Task: estimate the r2SCAN+U result for K5V3F14 [Cccm, No. 66].
Answer: b-axis hole mass mh,b 48 mₑ and hole mass along the a-axis 48 mₑ

Task: estimate the DFT (r2SCAN) result for Th2O(PO4)2 (dithorium oxide phosphate) [Cmce, No. 64].
Answer: b-axis hole mass mh,b 2.0 mₑ, hole effective mass along the c axis 5.1 mₑ and hole mass along the a-axis 13 mₑ

Task: estimate the DFT (r2SCAN) result for SrPbF4 [P4/mmm].
Answer: m* of holes parallel to the (001) plane 5.2 mₑ and hole effective mass along the c axis 2.1 mₑ

Task: estimate the r2SCAN+rVV10 result for KPuBr4 [C2/m, No. 12].
Answer: b-axis hole mass mh,b 26 mₑ